r2SCAN+rVV10 predicts that PbGe3Br8 [R-3m] has an electron band mass of 0.43 m_e. DFT-r2SCAN predicts that AlCa2GeAs [P2_1/m, #11] has an electron band mass of 0.31 m_e. r2SCAN+rVV10 predicts that KYHgSe3 [Cmcm] has an electron band mass of 0.26 m_e. DFT-r2SCAN predicts that Co2NiRb2S4 [Fmmm, #69] has an electron band mass of 6.70 m_e.